| crystal | space group | theory | ⟨m_h*⟩ [mₑ] |
|---|---|---|---|
| Ag2SnTe2S | No. 36 | r2SCAN+rVV10, averaged at 300 K | 1.10 |
| orpiment (arsenious sulfide) | - | r2SCAN+rVV10, averaged at 300 K, over all directions | 1.15 |